First-principles data

HSE06 hybrid DFT run on AuCsS3 in P2_1/c, #14 finished: calculated E_g (direct) = 2.61 eV
r2SCAN meta-GGA run on Ga3Au2Y in P6/mmm, #191 finished: average volume per atom = 18.7 Å³/atom
r2SCAN meta-GGA run on W11B4P4 in P-4m2 finished: bulk modulus = 301 GPa
r2SCAN meta-GGA run on Cs4BTe2I3 in C2/m, #12 finished: mass density = 4.19 g cm⁻³, signed distance to the hull of all other phases (positive above) = 134 meV per atom, crystal binding energy relative to isolated atoms = 2.89 eV per atom
r2SCAN+U+rVV10 run on MnCuBr4 in P2/c, #13 finished: formation energy = -0.77 eV per atom
r2SCAN+U run on NiCuO2 in I4_1/amd, #141 finished: largest local moment = 1.68 Bohr magnetons, net magnetization = 0.00 T, unsigned degree of spin polarisation at E_F = 0.0 %, ferromagnetic stabilization energy relative to the lowest competing magnetic order = -37 meV per magnetic atom
r2SCAN+D4 run on (C2H3N)2(I2) in C2/m, #12 finished: magnetic moment = 0.00 μB per atom
r2SCAN meta-GGA run on Ca3Ru6Al2Ge4 in I4/mmm finished: mass density = 6.48 g cm⁻³, crystal binding energy relative to isolated atoms = 4.91 eV per atom, density of states at the Fermi level = 0.49 per eV per atom
r2SCAN+U run on ZnV2O4 in I41/a finished: magnetic moment = 0.00 μB per atom
r2SCAN+rVV10 run on RuKO3 in R-3, #148 finished: average volume per atom = 14.3 Å³/atom
r2SCAN meta-GGA run on Cu2NbHf2Sc in P4/mmm, #123 finished: average volume per atom = 18.0 Å³/atom
r2SCAN+rVV10 run on AlLuSe3 in Pnma, #62, gap: HSE06, wavelength: 589, thickness: 500 finished: calculated Kane parameter E_p for the transition across the lowest direct bandgap = 0.00 eV